Q: What does r²SCAN give for bcc Cu?
A: The magnetic moment is 0.00 μB per atom.

Q: What does r2SCAN+rVV10 give for GaZnPS [R3m]?
A: The magnetic moment is 0.00 μB per atom.

Task: estimate the r²SCAN result for the iridium boride Ir₂B [P6₃/mmc].
Answer: magnetic moment 0.00 μB per atom

Task: estimate the r²SCAN result for Sc₂Si₂O₇ [P2₁/c].
Answer: magnetic moment 0.00 μB per atom

Q: What does r²SCAN give for Zr₄Zn₂In₅ intermetallic [P2/m]?
A: The magnetic moment is 0.00 μB per atom.

Task: estimate the r²SCAN result for the zirconium zinc nitride Zr₃Zn₃N [Fd3̄m].
Answer: magnetic moment 0.00 μB per atom

Q: What does r²SCAN give for Zn₂GeS₄ [I4̄2m]?
A: The magnetic moment is 0.00 μB per atom.

Q: What does r2SCAN+D4 give for BiGeTe₃ [P3̄1m]?
A: The magnetic moment is 0.00 μB per atom.

Q: What does r²SCAN give for La3GaO6 [Cmc21]?
A: The magnetic moment is 0.00 μB per atom.

Task: estimate the r²SCAN result for orthorhombic FeSi₂.
Answer: magnetic moment 0.00 μB per atom

Task: estimate the r2SCAN+rVV10 result for Hg₃SiS₂F₆ [P3̄m1].
Answer: magnetic moment 0.00 μB per atom

Task: estimate the r²SCAN result for ordered W₀.₈₇₅Mo₀.₁₂₅ [Im3̄m].
Answer: magnetic moment 0.00 μB per atom